Calculated properties

Q: What does ωB97M-V//ωB97X-D3(BJ) give for the gas-phase dissociative electron attachment e⁻ + GeCl4(py) → GeCl3(py)⁻ (as loosely held pieces) + Cl (py: pyridine) (remark: not checked against measurements)?
A: The thermodynamic energy threshold E_thr at 0 K is -0.31 eV.

Q: What does ωB97M-V//ωB97X-D3(BJ) give for the electron-impact fragmentation of BF₃(NH₃) gas into the anion BF₃⁻ and the cation NH₃⁺ (remark: not checked against measurements)?
A: The thermodynamic energy threshold E_thr at 0 K is 11.53 eV.